With v2-sregTM, we obtain for monoclinic K2N2Cl(010) in C2/m, #12 (12.6 Å thick film) a work function Φ of 1.69 eV. Calculations on orthorhombic Fe2GeO5(010) in Cmcm, #63 (9.8 Å thick film) with r2SCAN yield a work function Φ of 6.45 eV. With r2SCAN, we obtain for cubic Sc2RuIr(110) in Fm-3m, #225 (4.5 Å thick film) a work function Φ of 4.18 eV. Calculations on the (010) surface of Ce2Ru2Al in Cmce (9.9 Å film) with SG4 yield a work function Φ of 2.29 eV.